Ti₂Ta₂Ru₃Cu in R3m, No. 160 / vdW-DF2 / density of states N(E) averaged over approximately E_F ± 0.2 eV: 0.699 states/eV per atom
Au₂Cu in I4/mmm, No. 139, (001) facet, 22.9-Å-thick slab / TASK (remark: doubtful) / density of states N(E) averaged over approximately E_F ± 0.2 eV: 0.229 states/eV per atom
Hf2Sb in I4/mmm, (001) surface, 4.7 Å film / DFT-PBEsol / density of states N(E) averaged over approximately E_F ± 0.2 eV: 1.234 states/eV per atom
Fe₂Co₃Ge in P-3m1, No. 164, (10-10) facet, 13.8-Å-thick slab / DFT-r2SCAN / density of states N(E) averaged over approximately E_F ± 0.2 eV: 0.370 states/eV per atom / spin polarization near E_F: -16.21 % / max. atomic spin moment m_s: 3.091 Bohr magnetons